Computed values

With optPBE-vdW, we obtain for β-HgS (F-43m) (+3% biaxial strain in the (001) plane, other dimensions held) a strain energy Es of 14.12 meV/atom and an average in-plane stress (σxx + σyy)/2 (tensile > 0) of 2.650 GPa.

Calculations on ordered Ac2Se1.5S0.5Te (Cm, No. 8) (uniaxial strain ∥ [010]: -0.5%) with PET-MAD-S 1.6 (machine-learned potential) yield a strain energy Es of 0.010 meV/atom and a longitudinal stress in uniaxial tension (+) or compression (−) of -0.054 GPa.

With PET-OMat-S (machine-learned potential), we obtain for HfZr5Rh4Cu2 (I4mm) (+4.5% biaxial strain in the (110) plane) a strain energy Es of 2.182 meV/atom and an average in-plane stress (σxx + σyy)/2 (tensile > 0) of 1.919 GPa.

Calculations on Cu2CdSnTe4 (I-42m) (-1.6% uniaxial strain along [001]) with DFT (LDA) yield a strain energy Es of 0.904 meV/atom and a longitudinal stress in uniaxial tension (+) or compression (−) of -0.594 GPa.